| crystal | space group | system | functional | remark | result |
|---|---|---|---|---|---|
| m-hafnia | - | point defect Rh_i, total spin moment of 0 μB in the +3 charge state and 1 μB in the +2 charge state | HISS | a lower electronic state was found; an unsure charge correction; such values missed their lab check | E_rel (q = +3, from the q = +2 geometry) 1.85 eV; Huang–Rhys factor in charge state +3, starting from the geometry of charge state +2 47; ħΩ (charge +3, +3/+2 configuration coordinate) 36 meV; E_rel (q = +2, from the q = +3 geometry) 2.43 eV; Huang–Rhys factor in charge state +2, starting from the geometry of charge state +3 61; ħΩ (charge +2, +3/+2 configuration coordinate) 37 meV |
| β-silicon nitride | P6_3/m | point defect Ir_i, total spin moment of 0 μB in the -1 charge state and 1 μB in the -2 charge state | DFT-r2SCAN | one charge is never the lowest (negative U); such values missed their lab check | E_rel (q = -1, from the q = -2 geometry) 1.54 eV; Huang–Rhys factor in charge state -1, starting from the geometry of charge state -2 70; ħΩ (charge -1, -1/-2 configuration coordinate) 20 meV; ħΩ (charge -2, -1/-2 configuration coordinate) 20 meV; emission FWHM at 0 K for hole capture in charge state -2 0.42 eV |
| diamond cubic silicon | - | point defect Be_Si, total spin moment of 1 μB in the -1 charge state and 0 μB in the -2 charge state | DD-r2SCAN | from an extrapolated curve; such values missed their lab check | E_rel (q = -1, from the q = -2 geometry) 0.09 eV; Huang–Rhys factor in charge state -1, starting from the geometry of charge state -2 3.2 |
| alpha-aluminum oxide | R-3c | point defect V_Al, spin magnetic moments of 2 and 3 μB in charge states +1 and 0, respectively, metastable in charge state +1 | DFT-HSE06 | may be a broken-symmetry spin state; the spin is unsure; such values missed their lab check | E_rel (q = +1, from the q = 0 geometry) 1.08 eV; Huang–Rhys factor in charge state +1, starting from the geometry of charge state 0 16; ħΩ (charge +1, +1/0 configuration coordinate) 57 meV; E_rel (q = 0, from the q = +1 geometry) 1.07 eV; Huang–Rhys factor in charge state 0, starting from the geometry of charge state +1 15; ħΩ (charge 0, +1/0 configuration coordinate) 61 meV |
| α-quartz SiO2 | P3221 | interstitial Pt, net spin 0 μB at charge 0 and 1 μB at charge -1 | HISS | one charge is never the lowest (negative U); from an extrapolated curve; such values missed their lab check | E_rel (q = -1, from the q = 0 geometry) 2.37 eV |
| 4H-silicon carbide | - | point defect Os_Si, k configuration on the Si sublattice, M(q = +2) = 2 μ_B, M(q = +1) = 1 μ_B | DD-r2SCAN | such values missed their lab check | E_rel (q = +2, from the q = +1 geometry) 0.26 eV; Huang–Rhys factor in charge state +2, starting from the geometry of charge state +1 3.1; ħΩ (charge +2, +2/+1 configuration coordinate) 70 meV; E_rel (q = +1, from the q = +2 geometry) 0.26 eV; Huang–Rhys factor in charge state +1, starting from the geometry of charge state +2 3.1; ħΩ (charge +1, +2/+1 configuration coordinate) 71 meV |